Simulation summary

We ran DFT-PBEsol on zinc cadmium indium sulfide (Zn$_3$Cd$_2$In$_2$S$_8$) (F222) (remark: doubtful) and found that its ⟨ε$_∞$⟩ is 6.382 and its n$_∞$ (orientational average) is 2.526.
When cesium potassium silver arsenide (Cs$_3$KAg$_2$As$_2$) (Pm) is calculated with DFT-PBEsol (remark: doubtful), the ⟨ε$_∞$⟩ is 7.293 and the n$_∞$ (orientational average) is 2.701.
We ran DFT (LDA) on As$_2$Ir$_2$SeTe (P2$_1$) and found that its ⟨ε$_∞$⟩ is 19.15 and its n$_∞$ (orientational average) is 4.377.
We ran N12 on Cs$_2$I$_2$KNaO (Immm) (+2.4% (001) biaxial strain) and found that its ⟨ε$_∞$⟩ is 3.047 and its n$_∞$ (orientational average) is 1.746.
We ran DFT-PBEsol on barium strontium scandium oxide (BaSr$_2$Sc$_4$O$_9$) (R$\bar{3}$m) and found that its ⟨ε$_∞$⟩ is 4.525, its n$_∞$ (orientational average) is 2.127 and its Δn (n$_e$ − n$_o$) is 0.074.
We ran r2SCAN+D3(BJ) on BeCdGeOS$_3$ (P1) and found that its ⟨ε$_∞$⟩ is 5.184 and its n$_∞$ (orientational average) is 2.277.
We ran DFT-r2SCAN on BaAlGaSiSe6 (P1) and found that its ⟨ε$_∞$⟩ is 5.744 and its n$_∞$ (orientational average) is 2.397.
When cesium palladium bromide (CsPdBr$_3$) (C2/m) (+1.5% (100) biaxial strain) is calculated with DFT-PBEsol (remark: doubtful), the ⟨ε$_∞$⟩ is 3.939 and the n$_∞$ (orientational average) is 1.985.
When Sr4SnTe5 (I4/mmm) (+1.5% uniaxial strain along [001], other dimensions held) is calculated with DFT-PBEsol (remark: doubtful), the ⟨ε$_∞$⟩ is 10.68 and the n$_∞$ (orientational average) is 3.268.
We ran r2SCAN+D4 on magnesium zinc sulfide (MgZnS$_2$) (Cm) and found that its ⟨ε$_∞$⟩ is 4.520 and its n$_∞$ (orientational average) is 2.126.
When H$_4$SeY$_2$ (R$\bar{3}$m) (with the lattice vectors of Y$_2$SH$_4$) is calculated with DFT-PBEsol (remark: doubtful), the ⟨ε$_∞$⟩ is 9.247 and the n$_∞$ (orientational average) is 3.041.
When Br$_2$Cl$_4$Rb$_2$Ti (I4/mmm) is calculated with DFT-r2SCAN, the ⟨ε$_∞$⟩ is 3.301, the n$_∞$ (orientational average) is 1.817 and the Δn (n$_e$ − n$_o$) is 0.078.
We ran r2SCAN+D3(BJ) on Cs2RbKCl2F2 (P2/m) and found that its ⟨ε$_∞$⟩ is 2.201 and its n$_∞$ (orientational average) is 1.484.
We ran EV93 on AuPbAsO4 (P-1) and found that its ⟨ε$_∞$⟩ is 4.463 and its n$_∞$ (orientational average) is 2.112.
We ran DFT-PBEsol on cadmium mercury zinc sulfide (Cd$_2$HgZnS$_4$) (Amm2) (remark: doubtful) and found that its ⟨ε$_∞$⟩ is 7.464, its direction-averaged lattice contribution to the thermal conductivity at 300 K is 2.478 W/m·K, its Tr(κ$_L$)/3 at 300 K with zero isotopic mass variance is 2.533 W/m·K and its n$_∞$ (orientational average) is 2.732.
We ran DFT-PBEsol on BaTiN2 (P4/nmm) (remark: doubtful) and found that its ⟨ε$_∞$⟩ is 10.07 and its n$_∞$ (orientational average) is 3.174.
When K2NaTa3O9 (P-3m1) is calculated with r2SCAN+D3(BJ)-ATM, the ⟨ε$_∞$⟩ is 4.819, the n$_∞$ (orientational average) is 2.195 and the Δn (n$_e$ − n$_o$) is -0.003.
When Na5CuO4 (C2/m) is calculated with r2SCAN+D3(BJ) (remark: doubtful), the ⟨ε$_∞$⟩ is 3.584 and the n$_∞$ (orientational average) is 1.893.
When moganite (SiO2) (C2/c) is calculated with r2SCAN+D3(BJ)-ATM, the ⟨ε$_∞$⟩ is 2.375 and the n$_∞$ (orientational average) is 1.541. When SiO2 (phase not stated) is measured, the electronic permittivity is 2.37. When SiO2 (quartz) is measured, the refractive index is 1.544 (at 589 nm, uniaxial crystal).
When AlBa$_2$In$_3$Se$_4$Te$_4$ (Pm) is calculated with DFT-PBEsol, the ⟨ε$_∞$⟩ is 7.474 and the n$_∞$ (orientational average) is 2.734.
When cesium thallium niobium telluride (CsTl$_2$NbTe$_4$) (I$\bar{4}$2m) is calculated with DFT-PBEsol, the ⟨ε$_∞$⟩ is 8.555 and the n$_∞$ (orientational average) is 2.925.
We ran DFT-PBEsol on GeP$_6$Si$_2$Zn$_3$ (C2) (remark: doubtful) and found that its ⟨ε$_∞$⟩ is 11.57 and its n$_∞$ (orientational average) is 3.402.
When Lu$_2$O$_2$Te (P$\bar{3}$m1) (with the lattice vectors of Lu$_2$O$_2$Se) is calculated with r2SCAN+D3(BJ) (remark: doubtful), the ⟨ε$_∞$⟩ is 6.342 and the n$_∞$ (orientational average) is 2.518.
When chalcopyrite BCuSe$_2$ (I$\bar{4}$2d) (+1.5% (001) biaxial strain) is calculated with DFT-PBEsol (remark: doubtful), the ⟨ε$_∞$⟩ is 9.924 and the n$_∞$ (orientational average) is 3.150.